Computed values

Q: What does DFT-HSE06 give for F on O's site next to P on Si's site in ZrSiO4 in I41/amd (charge -1, spin 1/2, about C1 symmetry, nucleus: F with 2 Zr at 2.10 to 2.18 Å, 3 O at 2.32 to 2.40 Å and 1 P at 2.40 Å, part of the defect, 2.18 Å from the atom with the most spin) (remark: this charge is never the stable one; in a test radical the isotropic part was over 25% off the all-electron value)?
A: The ¹⁹F isotropic hfc constant is 13.8 MHz and the anisotropic ¹⁹F hyperfine constant b (A∥ = a + 2b) is 36.6 MHz.

Q: What does DD-PBE0 on HSE06 geometries give for F on N's site next to P on N's site in wurtzite GaN in P63mc (charge +1, spin 1/2, about C1 symmetry, nucleus: F with 3 Ga at 1.99 to 2.29 Å, part of the defect, 2.53 Å from the atom with the most spin) (remark: this charge is never the stable one)?
A: The ¹⁹F isotropic hfc constant is 1085 MHz, the anisotropic ¹⁹F hyperfine constant b (A∥ = a + 2b) is 102 MHz and the integrated spin magnetization in the atom's Voronoi volume is 0.106 electrons.

Task: estimate the DD-PBE0 on HSE06 geometries result for F on O's site next to Hf on Ge's site in α-quartz GeO2 in P3121 (charge 0, spin 1/2, about C1 symmetry, nucleus: F with 1 Hf at 1.97 Å, part of the defect, 2.41 Å from the atom with the most spin) (remark: this charge is never the stable one).
Answer: ¹⁹F isotropic hfc constant 487 MHz, anisotropic ¹⁹F hyperfine constant b (A∥ = a + 2b) 164 MHz and integrated spin magnetization in the atom's Voronoi volume 0.110 electrons

Task: estimate the r2SCAN on HSE06 geometries result for a pair made of a F-on-O substitution and a Zr-on-Al substitution in alpha-Al2O3 (charge -1, spin 1/2, about C1 symmetry, nucleus: F with 1 Al at 1.73 Å and 1 Zr at 2.11 Å, part of the defect, 2.11 Å from the atom with the most spin) (remark: in a test radical the isotropic part was over 25% off the all-electron value).
Answer: ¹⁹F isotropic hfc constant 101 MHz and anisotropic ¹⁹F hyperfine constant b (A∥ = a + 2b) 56.7 MHz